{"compound": "amorphous As2Se3", "system": "one NH3 molecule", "method": "PBE0-D3(BJ) on r2SCAN+rVV10 geometries", "remark": "not checked against measurements; a learned potential made the glass; in some cells counted from a lower form of the glass", "median lowest-site insertion energy E_ins (5 cells, free-gas reference, negative = bound) [eV]": -0.64}